r2SCAN+rVV10 run on unsupported 5-cation-layer HfO2 (111) slab cleaved from the centrosymmetric orthorhombic Pbcn phase, indexed on a 4.9 × 5.7 × 5.2 Å cell, with 2 × (O replaced by 2 F) on each face per 48 Å² cell (remark: not checked against measurements) finished: average bond length of 3-fold coordinated surface O = 2.09 Å, average Bader charge of 3-fold coordinated surface O = -1.33 e
r2SCAN+rVV10 run on substrate-free ZrO2 film 5 cation layers thick, cut parallel to the (101) plane of the tetragonal P42/nmc crystal, indexed on a 3.6 × 3.6 × 5.2 Å cell, 2×1 cell, bare (remark: not checked against measurements) finished: average bond length of 3-fold coordinated surface O = 2.24 Å, average Bader charge of 3-fold coordinated surface O = -1.34 e, average bond length of 4-fold coordinated surface O = 2.21 Å, average Bader charge of 4-fold coordinated surface O = -1.34 e
r2SCAN+rVV10 run on unsupported 5-cation-layer Hf0.5Zr0.5O2 (-111) slab cleaved from the monoclinic P21/c phase, Hf and Zr in alternate planes, with 5 H2O taken up on each face per 44 Å² cell (remark: not checked against measurements; some molecules are loosely bound and turn easily; sensitive to the arrangement of H) finished: mean M–(μ_3-O) bond distance on the face with the lower vacuum energy level = 2.12 Å, mean Bader partial charge of O with cation coordination number 3 at the lower-vacuum-level termination = -1.31 e, mean M–(μ_4-O) bond distance on the face with the lower vacuum energy level = 2.18 Å, mean Bader partial charge of O with cation coordination number 4 at the lower-vacuum-level termination = -1.35 e, average bond distance d_avg on the lower-vacuum-level face for OH coordinated by 1 cation = 2.20 Å, mean net charge per OH from Bader analysis (bound to 1 cation, lower-vacuum-level face) = -0.70 e
r2SCAN+rVV10 run on freestanding Al2O3 thin film with (001) surfaces and 6 cation layers derived from the bulk θ structure (C2/m), indexed on a 11.8 × 2.9 × 5.6 Å cell, 2×1 cell, with 5 H2O taken up on each face per 34 Å² cell (remark: not checked against measurements) finished: average bond length of 3-fold coordinated surface O = 1.79 Å, average Bader charge of 3-fold coordinated surface O = -1.66 e, average bond length of 4-fold coordinated surface O = 1.93 Å, average Bader charge of 4-fold coordinated surface O = -1.68 e, average M–OH bond length for surface OH coordinated to 1 cation = 1.74 Å, net Bader charge averaged over surface OH units each bonded to 1 metal ion = -0.80 e